Simulation summary

LiSr3RuO6 (space group R-3c) by r²SCAN and HSE06 → frequency of the strongest IR mode 560 cm⁻¹, intensity of the strongest infrared line 1943 km/mol, ΣI_IR 9430 km/mol, highest LO frequency of the IR-active modes 687 cm⁻¹
Hg2CdZnS4 (space group I-42m), temperature: 300 K by DFT-r2SCAN → κ_lat (a axis) 1.4 W/(m K), lattice thermal conductivity κl in the b direction 1.4 W/(m K), lattice thermal conductivity along [001] 0.73 W/(m K)
FeNi3 (space group C2/m) by DFT-PBEsol → λep (minority spin) 0.52, λtr (minority spin) 0.55
CaBe2P2 (space group P-3m1), holes by HSE06 with spin–orbit coupling → thermopower S with 1e+18 carriers/cm³ at 900 K 589 μV K⁻¹, thermopower S with 1e+19 carriers/cm³ at 900 K 394 μV K⁻¹, thermopower S with 1e+20 carriers/cm³ at 900 K 206 μV K⁻¹, thermopower S with 1e+21 carriers/cm³ at 900 K 79 μV K⁻¹
Rb3NaBe2F8 (space group P-3m1), holes by r²SCAN with spin–orbit coupling (remark: The holes are so heavy that they may hop rather than move in bands, which the calculation assumes) → thermopower S with 1e+18 carriers/cm³ at 600 K 855 μV K⁻¹, thermopower S with 1e+19 carriers/cm³ at 600 K 657 μV K⁻¹, thermopower S with 1e+20 carriers/cm³ at 600 K 459 μV K⁻¹, thermopower S with 1e+21 carriers/cm³ at 600 K 259 μV K⁻¹
Mo3Se4 (space group R-3), temperature: 300 K by DFT-r2SCAN → cubic-to-harmonic force ratio in percent at classical thermal displacements 19, percentage contribution of four-phonon processes to the scattering of heat-carrying phonons 2, percentage of κ_lat carried by phonon coherences 4
AgZnPS4 (space group Pna21) by DFT-r2SCAN → per-axis rms displacement of Ag atoms from equilibrium at 298 K 0.156 angstrom, per-axis rms displacement of Zn atoms from equilibrium at 298 K 0.117 angstrom, per-axis rms displacement of P atoms from equilibrium at 298 K 0.092 angstrom, per-axis rms displacement of S atoms from equilibrium at 298 K 0.110 angstrom
Ag2GeTe2Se (space group Cmc21) by r²SCAN and r²SCAN+rVV10 → high-frequency relative permittivity 13.1, ionic contribution to the dielectric constant 2.74, optical index n 3.62, double refraction 0.304, reflectivity below the band gap 0.322, electronic part of the polarisability (αel) 33.1 Å³ per formula unit
olivine-type Ca2SnS4, temperature: 600 K by r²SCAN+rVV10 → phonon thermal conductivity in the a direction inside one 100 nm grain 1.0 W/(m K), κL along b in a single 100 nm grain 1.5 W/(m K), c-axis lattice thermal conductivity of a single 100 nm grain 1.6 W/(m K)
zinc-blende ZnS (space group F-43m) by DFT-r2SCAN → static dielectric constant ε0 8.5 [experimental value: static permittivity = 8.4 (cubic)]
Ga2V2O7 (space group C2/c), temperature: 300 K by r²SCAN+U → 50% thermal conductivity accumulation frequency 61 cm⁻¹, 90% thermal conductivity accumulation frequency 260 cm⁻¹
L12 LaPb3 (space group Pm-3m) by DFT-r2SCAN → superconducting gap parameter Δ 0.60 meV, superconducting gap spread 16 %, London penetration depth λL 41 nm, SC coherence length (ξ) 160 nm, electronic heat capacity coefficient renormalised by electron-phonon coupling 12 mJ/(K² mol of formula units), density of states at the Fermi level for both spins 0.68 per eV per atom
ScAlN2 (space group Pmc21) by DFT-r2SCAN → highest LO frequency of the IR-active modes 862 cm⁻¹
Mg2SiSe4 (space group I-42m), at 300 K by r²SCAN+rVV10 → lattice thermal conductivity 4.4 W/(m K), monoisotopic lattice thermal conductivity 4.5 W/(m K), κL at 100 nm grain size 2.8 W/(m K), lattice contribution to the thermal diffusivity 3.1 mm²/s, CV per unit volume 1.41 MJ/(m³ K), heat-capacity-weighted phonon–phonon linewidth in per cent of frequency 1.2
ZrNF (space group R-3m) by DFT-r2SCAN → mean polar LO phonon energy 68 meV
CdZnSe2 (space group Cm), temperature: 300 K by r²SCAN+rVV10 → 50% thermal conductivity accumulation frequency 30 cm⁻¹, 90% thermal conductivity accumulation frequency 85 cm⁻¹